compound, symmetry, system, theory, remark, result
(101) surface of α-cristobalite SiO2 with 4.9 Q³ silanols/nm², -, "band of the bend of OH bonded to Si (mixed with the bend of OH bonded to Ge; the higher in wavenumber of 2 such; one mode per cell) at the reacting site before the step Ge-O-H* + HfCl4 → Ge-O-HfCl3* + HCl (earlier: GeCl4 binds at O-H and loses Cl as HCl, then H2O replaces the grafted group's Cl with OH, releasing HCl (three times)), 1.6 nm² supercell", rev-vdW-DF2, such values missed their lab check in r2SCAN+rVV10, harmonic wavenumber 1040 1/cm
clean rutile SnO2(110) surface after O → 2 F exchange at 7.0 O sites per nm², -, surface unit cell of 1.29 nm², r²SCAN+rVV10, "a rebuilt layer, which a real surface needn't reach; sensitive to the slab's thickness", valence-band maximum (VBM) of the upper half-slab on the absolute vacuum scale -10.06 eV; E_LUMO − E_vac for the upper half of the slab -7.65 eV
AlInP2, P-4m2, Na_In, DD-RSH-CAM, a charge may not be stable, ε(0/−) − E_v 0.59 eV; E_c − ε(0/−) 1.79 eV
monoclinic HfO2, P21/c, "Y on Hf's site next to a vacancy of O, on the O site with 3 Hf neighbours at a mean 2.08 Å, net spin 1 μB at charge 0 and 0 μB at charge -1", DD-r²SCAN, -, ΔQ (0/-1) 2.68 amu^½ Å; largest shift in atomic position between the relaxed 0 and -1 charge states 0.13 Å